the reaction MoOI4* → MoOI3* + I* on Mo/Si-terminated tetragonal MoSi2(110) was studied in r²SCAN+rVV10//rev-vdW-DF2 (remark: the same calculation in rev-vdW-DF2 missed its lab check), where its energy barrier for the surface reaction from the adsorbed initial state equals 0.20 eV and its ETS relative to the gas-phase reactant equals -6.61 eV.
Within r²SCAN+rVV10, the band of the skeletal bend at N bonded to two C and Si (the higher in wavenumber of 2 such; one mode per cell) at the reacting site before the step O-H* + O-SiH2(NEt2)* → (O)2SiH2* + HNEt2 (earlier: SiH2(NEt2)2 binds at O-H and loses NEt2 as HNEt2) on amorphous InGaZnO4 with 6.9 OH per nm² (1.2 nm² cell) (remark: one small patch, and a learned potential made the glass) is found to have a relative contribution of the named vibration to the band of 66 %.
A Ga atom (bonded to 4 N at 1.93 to 1.96 Å; 2.4 Å from the defect's centre; 3.5 Å into the GaN from the interface at the Ga face (0001) of GaN) at interstitial H (charge +1; 5.0 Å into the GaN from the interface at the Ga face (0001) of GaN) in a stack of pseudomorphic Al₀.₂₅Ga₀.₇₅N layer on a GaN(0001) substrate was studied in PBEsol ΔSCF on HSE06 geometries (remark: atoms' shifts narrowly missed their lab check; one small model of the interface; the alloy is an ordered stand-in), where its Ga 2p binding energy shift referenced to the average in the interior of defect-free GaN equals 0.38 eV, its initial-state part of ΔEB(Ga 2p) w.r.t. the mean EB of interior sites in GaN with the defect absent equals 0.38 eV and its final-state contribution to the Ga 2p binding-energy shift relative to the mean line inside defect-free GaN equals 0.00 eV.
A Cl atom (in Cl3Zr; bonded to Zr; one of 3 alike) of reacted ZrCl4 (split into Cl3Zr (on O) and Cl (with no bond to the surface)) on Si(111) surface with each topmost Si atom capped by one OH (adsorbed at an areal density of 0.87/nm²) was studied in HSE06 ΔSCF on r²SCAN+rVV10 geometries (remark: its lab check passed, but had no case like this; an idealized termination; other products may be lower), where its Cl 2p3/2 BE (vs. E_vac of the adsorbate-free surface, one-point calibration to experiment) equals 203.15 eV.
A substitutional Cu impurity at the Al site (Cu_Al) in ordered AlSb₀.₇₅As₀.₂₅ [P4̄3m] (ordered alloy, under the most favorable growth conditions for the defect, Δμ_Cu = -0.11 eV and Δμ_Al = -0.48 eV relative to the elemental phases) was studied in r²SCAN+rVV10 with HSE06 band edges + a polaron self-interaction correction (remark: not checked against measurements), where its formation energy at the VBM for charge state -1 equals 2.14 eV and its formation energy ΔEf with the Fermi level at the center of the bandgap equals 1.43 eV.
The ligand transfer F* + Ga(NMe2)3 → NMe2* + GaF(NMe2)2, which hands NMe2 to a top In atom (originally bonded to 3 O and 3 F) on fluorinated bixbyite In₂O₃(111), F areal density 3.4 × 10¹⁴ cm⁻² (simulation cell with a 1.78 nm² cross-section parallel to the surface) was studied in rev-vdW-DF2//r²SCAN+rVV10 (remark: not checked against measurements; its electronic state is in doubt), where its reaction energy with products still adsorbed, relative to the separated reactants equals -0.82 eV.
Within r²SCAN+rVV10, a shorted capacitor of wurtzite Al0.67Sc0.33N (0001) on Mo(110) and under W(110) (8 cation planes thick, ordered alloy with zigzag chains of the rarer cation, bcc Mo and bcc W strained to fit the film, abrupt single-domain model, polarized away from the top interface, planes counted from the interface that the polarization points away from) (remark: not checked against measurements) is found to have an average Bader charge of the cations in cation plane 7 of 2.22 e and an average Bader charge of the cations in cation plane 8 of 2.03 e.
Within r²SCAN-D4/SMD//B3LYP-D4 with no outer waters, the aqueous conversion of [V(C4H4O6)(H2O)4]⁺ (octahedral, triplet, ligand bound by 1 alcohol O and 1 carboxyl O, protonated at alcohol O and carboxyl O) to [V(C4H4O6)(H2O)3]⁺ (octahedral, triplet, ligand bound by 1 alcohol OH and 2 carboxyl O, protonated at alcohol O and coordinated alcohol O) (balanced by liquid water; ligand, in any protonation state: L-tartrate) (remark: not checked against measurements) is found to have a standard Gibbs energy change (ΔG°, 25 °C) of 18.9 kJ/mol.
the aqueous reaction step H₂O₂ + Si(OH)₃(Ge(SiH₃)₃) → H₂O + Si(OH)₃(OGe(SiH₃)₃) (in pure water, 1 M undissociated molecules, continuum solvation only) was studied in ωB97M-V/SMD//B3LYP-D4 (remark: checked against only a few measurements), where its ΔG at 25 °C equals -440.0 kJ/mol and its Eel(products) − Eel(reactants) equals -458.5 kJ/mol.
Adsorbed atomic Cu on the (100) surface of TiN [Fm-3m] (unreconstructed, with the step along [010], on the vicinal (501) surface with terraces 10.5 Å wide, one Cu per 8.4 Å of step, with Cu at the step, bonded to 1 N of the step's edge, 1 N of the step's foot, 1 Ti beneath the surface and 2 Ti of the step's edge) was studied in DFT (PBEsol) (remark: converged only to about 0.04 eV), where its work-function shift Δφ with respect to the clean surface equals 0.37 eV.
Ir (fcc) sigma-3 (111)[11̄0] symmetric tilt grain boundary containing Ru (Γ = 1/0.77 atoms/nm²) was studied in DFT (r2SCAN) (remark: only its sign was checked against measurements), where its ΔW_sep per solute atom (Rice-Wang), as-cleaved solute site, negative for embrittlement equals 0.32 eV and its W_sep(segregated) − W_sep(clean), as-cleaved solute position equals 0.07 J/m^2.
A surface O atom (bonded to 5 La; 3.2 Å below the adsorbate-free surface's top heavy atom) beside the adsorbed product of the step O-H* + O-Hf(C5H5)(NMe2)2* → (O)2Hf(C5H5)(NMe2)* + HNMe2 (earlier: HfCp(NMe2)3 binds at O-H and loses NMe2 as HNMe2) on hydroxylated (0001) surface of hexagonal La₂O₃ with 10.0 OH groups per nm² (adsorbed at an areal density of 0.83/nm²) was studied in PBEsol ΔSCF on r²SCAN+rVV10 geometries (remark: its lab check passed, but had no case like this; one of several forms of this termination; the surface is metastable, as it has a lower form; the substrate's O line converged slowly; the product may have lower forms; a little less sure, as it converged slowly), where its O 1s core-level shift with respect to the substrate line equals -0.39 eV.